Q: What does r2SCAN meta-GGA give for Fe₄Ti₃Ge₂Si₂ (space group Immm, No. 71)?
A: The site-averaged Fe spin moment (incl. induced contributions) is 1.9 μB.

Q: What does r2SCAN meta-GGA give for Ru₄MnV₅ (space group P4/mmm, No. 123)?
A: The site-averaged Mn spin moment (incl. induced contributions) is 2.17 μB.

Q: What does r2SCAN+U give for CoBi₃O₆ (space group Cmc2₁, No. 36)?
A: The site-averaged Co spin moment (incl. induced contributions) is 4 μB.

Q: What does r2SCAN meta-GGA give for FeO (iron monoxide) (space group C2/m, No. 12)?
A: The site-averaged Fe spin moment (incl. induced contributions) is 3.86 μB.

Task: estimate the r2SCAN meta-GGA result for InCuTeO₆ (space group P4₂nm, No. 102).
Answer: site-averaged Cu spin moment (incl. induced contributions) 1.92 μB

Q: What does r2SCAN+U give for AgFeSe₂O₈ (space group C2/m, No. 12)?
A: The site-averaged Fe spin moment (incl. induced contributions) is 5 μB.

Task: estimate the r2SCAN meta-GGA result for Ni₃V₂Si (space group R3̄m, No. 166) (remark: With all its spins parallel, the crystal lies 12 meV per spin above this order in r2SCAN, which is far less than in the model. So its spins don't follow the model, and none of these values can be relied on).
Answer: site-averaged V spin moment (incl. induced contributions) 2.28 μB

Q: What does r2SCAN meta-GGA give for FeNdSi₂ (space group Cmcm, No. 63) (remark: With all its spins parallel, the crystal lies 4.0 meV per spin above this order in r2SCAN, which is far less than in the model. So its spins don't follow the model, and none of these values can be relied on)?
A: The site-averaged Fe spin moment (incl. induced contributions) is 2.05 μB.

Q: What does r2SCAN meta-GGA give for Ba2CoInO5 (space group P21)?
A: The site-averaged Co spin moment (incl. induced contributions) is 3.84 μB.

Task: estimate the r2SCAN+U result for Cr₂FeCsO₈ (space group P3̄, No. 147).
Answer: site-averaged Fe spin moment (incl. induced contributions) 5 μB

Task: estimate the r2SCAN+rVV10 result for CrTlGeSe₃ (space group P2₁/m, No. 11).
Answer: site-averaged Cr spin moment (incl. induced contributions) 3 μB

Task: estimate the r2SCAN meta-GGA result for RuRb₃O₃ (space group Cmcm, No. 63).
Answer: site-averaged Ru spin moment (incl. induced contributions) 1 μB

Q: What does r2SCAN meta-GGA give for TcCeSr₂O₆ (space group P2₁/c, No. 14)?
A: The site-averaged Tc spin moment (incl. induced contributions) is 3 μB.

Q: What does r2SCAN+U give for CrPtSbO₆ (space group P4₂nm, No. 102)?
A: The site-averaged Cr spin moment (incl. induced contributions) is 3 μB.

Q: What does r2SCAN meta-GGA give for Cs4NaCr3Br12 (space group Im-3m)?
A: The site-averaged Cr spin moment (incl. induced contributions) is 3.67 μB.

Task: estimate the r2SCAN meta-GGA result for V2Pd3 (space group I4/mmm).
Answer: site-averaged V spin moment (incl. induced contributions) 2 μB

Q: What does r2SCAN meta-GGA give for Mn₂CuAc₃O₉ (space group P3̄m1, No. 164)?
A: The site-averaged Mn spin moment (incl. induced contributions) is 2.99 μB.

Task: estimate the r2SCAN+U+rVV10 result for VKRb₂I₆ (space group R3̄, No. 148).
Answer: site-averaged V spin moment (incl. induced contributions) 2 μB

Task: estimate the r2SCAN meta-GGA result for RhVGe (space group P4/nmm, No. 129) (remark: With all its spins parallel, the crystal lies 72 meV per spin above this order in r2SCAN, which is far less than in the model. So its spins don't follow the model, and none of these values can be relied on).
Answer: site-averaged V spin moment (incl. induced contributions) 1.17 μB

Q: What does r2SCAN+rVV10 give for Zr₂MnNa₂Se₆ (space group C2/m, No. 12)?
A: The site-averaged Mn spin moment (incl. induced contributions) is 5 μB.

Task: estimate the r2SCAN meta-GGA result for PtLaSr₂O₆ (space group Fm3̄m, No. 225).
Answer: site-averaged Pt spin moment (incl. induced contributions) 0.97 μB

Task: estimate the r2SCAN+U+rVV10 result for MnMgKCl₅ (space group C2/c, No. 15).
Answer: site-averaged Mn spin moment (incl. induced contributions) 5 μB

Q: What does r2SCAN meta-GGA give for 3C-OsBaO₃?
A: The site-averaged Os spin moment (incl. induced contributions) is 1.76 μB.

Task: estimate the r2SCAN meta-GGA result for K2CrAs2 (space group Ibam).
Answer: site-averaged Cr spin moment (incl. induced contributions) 2 μB